Simulation summary

With LAK on r2SCAN geometries, we obtain for an O atom (bonded to 1 In and 3 Zn; 3.51 Å from the defect) at interstitial H (charge -1; as a hydroxyl; nearest metals Zn at 2.2 Å, Zn at 2.5 Å, Zn at 2.6 Å, In at 2.8 Å and In at 2.9 Å) in In-Zn-O in the amorphous phase (In:Zn at. ratio 1:2) (remark: such values missed their lab check; a learned potential made the glass; it may ionize in a larger cell; metals trap two of the electrons, and in HSE06 such forms are almost never as stable as charge +1) a quadrupole coupling C_Q of ¹⁷O of -1.86 MHz.
Calculations on WZ ZnO(0001) between (0001)-oriented cobalt plates with no voltage across them (N = 8 cation planes, hexagonal close-packed Co strained to the film, sharp interfaces, monodomain) with r2SCAN+rVV10 (remark: not checked against measurements; an electrode reconstructed; carriers spilled into the film in r2SCAN+rVV10, so barriers and fields reflect a pinned band edge, not the interface) yield an out-of-plane polarization in the film's middle as a share of the bulk's of 103 %.
With harmonic transition-state theory on rev-vdW-DF2, we obtain for Si2H6 decomposition (Si2H6* → 2 SiH3*) on Si-terminated NiSi2(111) predosed with 5.2 CH2CHCH2 per nm² (A = 1.15 nm²) (remark: this method missed its lab check on clean surfaces' barriers; the surface itself rearranges; the layer has a lower arrangement that the search missed; counts from the reactant's rearranged layer; the search may have missed a lower arrangement of the layer; no saddle, and the path may rise further) a log10 of the backward rate constant in s⁻¹ (300 °C, per site at unit coverages) of -8.5.
With r2SCAN+rVV10, we obtain for a polar Pca2_1 Hf0.5Zr0.5O2(001) slab between two RuAl(110) electrodes held at the same potential (8 cation planes thick, ordered alloy, CsCl-type RuAl strained to fit the film, abrupt single-domain model, polarization counted from cubic fluorite, with 1/2 O removed and 1/2 F added for each outermost cation at its top interface, polarized away from the top interface, at the interface that the polarization points away from) (remark: not checked against measurements) a greatest height of the film's O beyond its outermost cations of 1.36 Å.
Calculations on V_Si plus added H close to the interface between Si4O5N2 and Si(001) (distance from interface 1 into the Si: 1.0 Å) with HSE (remark: one site in one model; the defect moves or rebonds away from this site; this method missed its lab check) yield a transition level above valence band of Si (0/-1) of 0.99 eV.
Calculations on Ge(SiH3)3-OH(aq) (initial state, bond at the dash not yet attacked) with B3LYP-D4/C-PCM yield a Ge-O distance (bond to the leaving group) of 1.852 Å.
Calculations on perovskite KTaO3 with 4 Na for K in 8 formula units (one quasi-random cell, stress-free, space group Pmm2, pseudocubic axes a ≤ b ≤ c, single domain at 0 K and fixed strain) with r2SCAN+rVV10 with PBEsol's Born charges and ε∞ (remark: this method missed its lab check; functionals give different space groups; its force constants are noisier than usual; the soft mode is very sensitive to the pseudopotentials) yield a mean static permittivity of 208, a static permittivity along a of 158, a static permittivity along b of 283 and a static permittivity along c of 183.
Calculations on an O atom (bonded to 1 In, 1 Ga and 1 Zn; 3.95 Å from the defect) at interstitial H (charge -1; as a hydroxyl; nearest metals Zn at 2.4 Å, Ga at 2.6 Å, Zn at 2.6 Å, Ga at 2.7 Å and Zn at 2.8 Å) in amorphous phase of In-Ga-Zn-O with 1:1:4 cation stoichiometry with r²SCAN (remark: such values missed their lab check; a learned potential made the glass; the structure isn't a minimum in HSE06; it may ionize in a larger cell; metals trap two of the electrons, and in HSE06 such forms are almost never as stable as charge +1; includes a lasting rearrangement of the glass) yield a quadrupole coupling C_Q of ¹⁷O of 3.84 MHz and a field-gradient asymmetry η of 0.68.
Calculations on one nitrogen atom introduced into the amorphous Ta50N32O18 structure (single amorphous cell, rate-limiting saddle of the minimum-barrier percolation path, nearby Ta at 1.95, 1.96, 2.02 and 2.15 Å, without ZPE correction) with RPBE on rescaled r2SCAN geometries (remark: not checked against measurements; a site's energy may be too low, if the glass itself settled; a most stable site has a host atom moved to another place, and a lower one may have been missed; exchange with the host's own atoms wasn't searched, and may be easier; for H in metallic glasses such barriers are mostly above the measured ones; a learned potential made the glass) yield an activation energy of diffusion of 2.93 eV.
Calculations on sphalerite-type Al0.75Sc0.25N with As on 2.08% of the anion positions (0 GPa, Al36Sc12N47As quasirandom supercell, single configuration) with GGA-PBEsol (remark: not checked against measurements) yield an energy relative to the wurtzite phase of 94.9 meV per formula unit.
Calculations on the reaction Al(CH3COO)2* + F* → Al vacancy + AlF(CH3COO)2(g) at a top Al atom (originally bonded to 5 F) on α-AlF3(01-12), five-coordinated site (cell area 1.92 nm²) with HSE06-D3(BJ)//r2SCAN+rVV10 (remark: not checked against measurements; a state may be metastable) yield a desorption energy of the etch product of 5.74 eV.
With PBEsol with a finer k-mesh on r2SCAN+rVV10 geometries, we obtain for a polar o-phase (Pca21) Hf0.5Zr0.5O2 (111) layer between two grounded Rh (111) contacts (6 cation planes thick, ordered alloy, fcc Rh strained to fit the film, abrupt single-domain model, polarization counted from cubic fluorite, with 1 O added for each outermost cation at its top interface, at the bottom electrode) (remark: the same calculation in r2SCAN+rVV10 missed its lab check; includes any change in the interface's bonding) a change in the electron barrier on polarization switching (pointing away from the electrode minus toward it) of 0.01 eV.
With harmonic transition-state theory on r2SCAN+rVV10//rev-vdW-DF2, we obtain for the bond-breaking step CH3CH2I* → C2H5* + iodine adatom on ruthenium (0001) with a preadsorbed CO density of 9.8 nm⁻² (A = 1.02 nm²) (remark: the same calculation in rev-vdW-DF2 missed its lab check on clean surfaces' barriers; any barrier to entering the layer is left out) a log10 of the reaction probability per collision from the gas (300 °C, if the layer doesn't block it) of 0.0.
Calculations on O penetration into W(100) (1.2 × 10¹⁴ O atoms/cm², from the preferred adsorption site to the preferred site up to 2.15 Å below the surface) with r2SCAN+rVV10 on rescaled rev-vdW-DF2 geometries (remark: the same calculation in rev-vdW-DF2 missed its lab check) yield an overall barrier (without zero-point energy) of 5.03 eV.
Calculations on the aqueous cleavage of the Si-C bond of Si(OH)2F-CH3 (a cluster model of a low-k organosilicate) by two HF (3 further explicit waters, etchant at 1 mol/L, its parts already together, associative path) with PBE0-D3(BJ)/SMD//B3LYP-D4 (remark: this method missed its lab check) yield a Gibbs energy of the reactant complex relative to the separated reactants (25 °C) of 14.9 kJ/mol, a Gibbs energy of the first transition state relative to the separated reactants (Si-F forms, 25 °C) of 59.2 kJ/mol, a Gibbs energy of the first intermediate relative to the separated reactants (adduct, 25 °C) of 41.1 kJ/mol, a Gibbs energy of the second transition state relative to the separated reactants (Si-F forms and 2 H transfers, 25 °C) of 103.9 kJ/mol, a Gibbs energy of the second intermediate relative to the separated reactants (adduct, 25 °C) of 42.4 kJ/mol and a Gibbs energy of the third transition state relative to the separated reactants (Si-C breaks and H transfer, 25 °C) of 144.5 kJ/mol.
With r²SCAN, we obtain for phosphorus incorporated on the silicon sublattice complexed with gallium incorporated on the silicon sublattice (P_Si–Ga_Si) in 4H-silicon carbide (4H, Q = 0, Si–C bonds of 1.89–1.90 Å (4 bonds) at one Si site and 1.88–1.89 Å (4 bonds) at the other) a Bader charge of Si (mean over 3 atoms 4.1 Å from the defect's centre) of 2.77 e and a Bader charge of Si (one atom 4.5 Å from the defect's centre) of 2.78 e.